Simulation summary

When the reaction Sn(HCOO)4* + 4 H* (on O) → Sn vacancy holding 4 H + Sn(HCOO)4(g) at a top Sn atom (originally bonded to 5 O) on bare rutile-phase SnO₂(110) slab (lateral cell area of 1.29 nm²) is calculated with HSE06-D3(BJ)//r2SCAN+rVV10 (remark: not checked against measurements; a state may be metastable; sensitive to the slab's thickness; the last uptake includes an O atom's return to its site), the desorption energy of the etching product is 3.40 eV.

When (0001)-oriented wurtzite Al₀.₆₇Sc₀.₃₃N between shorted (111)-oriented aluminum electrodes (8 cation planes thick, ordered alloy with zigzag chains of the rarer cation, fcc Al strained to fit the film, abrupt single-domain model, with 1/3 F added for each outermost cation at its top interface, polarized away from the top interface, at the interface that the polarization points away from) is calculated with r2SCAN+rVV10 (remark: not checked against measurements; an electrode reconstructed), the vertical distance between the outermost film cations and the electrode's surface plane is 3.25 Å, the rumpling of the electrode's first atomic plane is 1.57 Å, the σ_Bader (electrode half next to the interface) is 8.32 e/nm², the ⟨q_Bader⟩ of the film's outermost F atoms is -1.00 e, the ⟨q_Bader⟩ of the film's outermost N atoms is -2.23 e and the maximum vertical offset Δz of the film's F from its outermost cations (positive toward the electrode) is 2.80 Å.

We ran transition-state theory on r2SCAN+rVV10 on RuO4 adsorbed on a full inhibitor layer of butylphosphonic acid (bound by BuPO3H2 → PC4H10O3* + ½ H2; 5.6 per nm²) on clean TiN(100) surface (1.78 nm² supercell, gas pressure 10 Pa) (remark: not checked against measurements; the adsorbed precursor is ionized, so this holds only at about one per cell; with estimated vibrations) and found that its log₁₀ of the equilibrium fractional surface coverage of the undissociated molecule at 250 °C, reactions excluded is -4.1.

When Mo_Ga in wurtzite GaN (charge state +1, 2 unpaired electrons, free-carrier scattering neglected, defect concentration 1 × 10²⁰ cm⁻³, directionally averaged) is calculated with r2SCAN + T-matrix and Boltzmann transport (remark: this method missed its lab check on dopants that give free carriers; the defect's scattering is probably a little low; leaves out scattering by the defect's spin or reorientation), the thermal conductivity (lattice part, 200 K) is 209 W/mK, the thermal conductivity (lattice part, 400 K) is 110 W/mK and the thermal conductivity (lattice part, 600 K) is 77.3 W/mK.

We ran r2SCAN+rVV10 on the etch step *NbCl2 + *Cl → NbCl3(g) (the Nb is an adatom, and takes Cl from the terrace) on Nb(110) with its terrace covered by 0.8 Cl per nm² (lateral cell area of 1.23 nm²) (remark: the open-shell product is less sure) and found that its ZPE correction to the reaction energy toward the non-interacting products is -0.04 eV.

When a single Nb-for-Mo substitution in a freestanding 2H-MoS₂ monolayer strained in plane to ε_xx = ε_yy = +2% is calculated with dielectric-dependent range-separated hybrid r2SCAN (remark: a charge is only barely stable), the q at E_F = E_VBM + E_g/2 is -1 e, the highest stable charge state is 1 e and the most negative stable charge state is -1 e.

We ran LAK on r2SCAN geometries on heavily doped Si (Fd-3m) with Al substituting for 0.463% of the host atoms (2.3×10²⁰ cm⁻³) (without spin-orbit coupling, periodic arrangement of neutral dopant atoms, undoped bulk r2SCAN cell dimensions) (remark: not checked against measurements) and found that its computed intrinsic band gap of the host material is 1.137 eV.

When an O atom (of a hydroxyl; neighbours In at 2.19 Å (which has 5 O), In at 2.48 Å (6 O), In at 2.56 Å (6 O); H at 0.969 Å; 0.97 Å from the defect) at interstitial H (charge +1; as a hydroxyl; nearest metals Zn at 2.3 Å, Zn at 2.5 Å, In at 2.6 Å, Zn at 2.9 Å and In at 2.9 Å) in amorphous InZnO_x (In/Zn = 1/1) is calculated with LAK on r2SCAN geometries (remark: such values missed their lab check; a learned potential made the glass), the ¹⁷O QCC (C_Q) is -6.57 MHz and the asymmetry parameter of the nuclear quadrupole interaction is 0.49.

When COS adsorbed on Si(100)-(2×1), with one OH and one H on each dimer, and every OH on the same side of the row (coverage 0.85 per nm², reacted: its O on 1 Si, its C on 1 Si, inserted into a surface bond, and in the surface 1 Si-Si bond opened) is calculated with RPBE-D3//r2SCAN+rVV10 (remark: not checked against measurements; other products may be lower), the ΔE_ads, reactive, from the gas phase (exothermic < 0) is -0.21 eV.

When an In atom (bonded to 5 O; 3.49 Å from the defect) at interstitial H (charge +1; as a hydroxyl; nearest metals In at 2.7 Å, In at 2.7 Å, In at 2.8 Å, In at 3.2 Å and Ga at 3.4 Å) in amorphous In-Ga-Zn oxide (In:Ga:Zn = 2:1:1) is calculated with LAK on r2SCAN geometries (remark: such values missed their lab check, which had only other elements; a learned potential made the glass), the ¹¹⁵In nuclear quadrupole coupling constant (C_Q) is -67 MHz.

We ran HSE06 on r2SCAN geometries on Ga on As's site at the As core of the 90° Shockley partial in GaAs [F-43m] (Burgers vector 1/6⟨112⟩, line along ⟨110⟩, glide plane (111), core structure: glide set, with the double-period reconstruction, one defect per 16.0 Å of line) (remark: not checked against measurements; includes the potential of a charged line, which depends on the cell) and found that its core-site defect level (-1/-2) above bulk E_v is 0.52 eV.

When a Co atom (in C4CoO4; bonded to 4 C, and to Si of the surface; Co-C 1.76 to 1.83 Å, Co-surface Si 2.46 Å) of reacted Co2(CO)8 (split into 2 × C4CoO4 (on Co and Si)) on bare CoSi2(111), ending in a Si-Co-Si trilayer (coverage 0.91 per nm²) is calculated with r2SCAN ΔSCF on r2SCAN+rVV10 geometries (remark: its lab check passed, but had no case like this; its calibration, in a metal, may not carry over; other products may be lower; less sure for a transition metal in a compound), the E_B(Co 2p3/2) (E_F = 0, calibrated to one experimental line) is 780.23 eV.

We ran optB88-vdW//rev-vdW-DF2 on the reaction C2H2* → 2 CH* on Mo/N-terminated β-Mo2N(001) (remark: the same calculation in rev-vdW-DF2 missed its lab check) and found that its activation barrier relative to the adsorbed reactant is 1.56 eV and its saddle-point energy with respect to the gaseous reactant is -1.09 eV.

We ran r2SCAN ΔSCF on r2SCAN+rVV10 geometries on a Zn atom (in C2H5Zn; bonded to C, and to 3 Mo of the surface) of the adsorbed product of the step ZnEt2 → ZnEt* + Et* on bare Mo(110) (coverage 0.89 per nm²) (remark: its lab check passed, but had no case like this; its calibration, in a metal, may not carry over; the product may have lower forms) and found that its E_B(Zn 2p3/2) (E_F = 0, calibrated to one experimental line) is 1020.95 eV.

When gaseous GeMe3(StBu) (name: (tert-butanethiolato)trimethylgermane) is calculated with binary-encounter-Bethe (BEB) theory on Hartree-Fock orbitals with an ωB97M-V threshold (remark: not checked against measurements), the total ionisation cross section σ_ion for 10 eV electrons is 0.461 Å², the total ionisation cross section σ_ion for 12 eV electrons is 1.34 Å², the total ionisation cross section σ_ion for 15 eV electrons is 3.69 Å², the total ionisation cross section σ_ion for 20 eV electrons is 9.74 Å², the total ionisation cross section σ_ion for 30 eV electrons is 18.4 Å² and the total ionisation cross section σ_ion for 50 eV electrons is 25.2 Å².

When the reaction Al* + 3 F* + 3 H(Me2amd)(g) → Al vacancy + Al(Me2amd)3(g) + 3 HF(g) (Me2amd = N,N'-dimethylacetamidinate) at a top Al atom (originally bonded to 5 F) on amorphous-phase AlF₃ (lateral cell area of 1.39 nm²) is calculated with rev-vdW-DF2//r2SCAN+rVV10 (remark: r2SCAN+rVV10 missed its lab check on which materials etch; one site of one small amorphous model), the energy of the overall reaction per atom removed is 4.61 eV.